We ran optB88-vdW//rev-vdW-DF2 on CH2CH2OH adsorbed on Mo(110) precovered with 1.7 PhEt per nm² (1.75 nm² cell, PhEt: ethylbenzene) (remark: the same calculation in rev-vdW-DF2 missed its lab check on clean surfaces; the search may have missed a lower arrangement of the layer) and found that its energy of formation from CH4(g), H2O(g) and H2(g) is 1.12 eV.